According to r2SCAN, Ta<sub>6</sub>IrAu in Pm-3 has a volume of 17.3 Å³/atom. At the PBEsol level, TiCrMnC in P4/nmm shows a volume of 10.7 Å³/atom. According to r2SCAN, FeAl<sub>2</sub>Ge in Cmcm has a volume of 13.9 Å³/atom. According to r2SCAN, Ga<sub>2</sub>SiO<sub>3</sub> in P-1 has a volume of 14.6 Å³/atom. At the r2SCAN level, NiPdGe in P4/nmm shows a volume of 13.5 Å³/atom. At the HSE06 level, Li<sub>6</sub>ZnV<sub>3</sub>O<sub>3</sub>H<sub>6</sub>F<sub>23</sub> in P3 shows a volume of 13.9 Å³/atom. At the r2SCAN level, Ti2RuO6 in P42/mnm shows a volume of 10.5 Å³/atom. At the r2SCAN level, BaVAg<sub>6</sub> in P4/nmm shows a volume of 21.7 Å³/atom.